Calculated properties

Formula, Case, Method, Remark, Initial-state In 1s binding energy relative to the average for indium in the defect-free film [eV], Initial-state indium 1s core-electron binding energy minus that of the same atom without the defect [eV]
a-InGaZnO4 obtained at a quenching rate of 270 K ps⁻¹, "In atom (bonded to 6 O; 3.64 Å from the defect) at interstitial H (charge -1; as H on metal; nearest metals In at 1.8 Å, In at 1.9 Å, In at 2.6 Å, Zn at 3.2 Å and In at 3.6 Å)", DFT (r2SCAN), "not checked against measurements; a learned potential made the glass; usually not the lowest form at this charge; without the cell's charged background, about 0.2 eV higher per unit of positive charge; with the core hole its sign may differ", -0.33, -0.01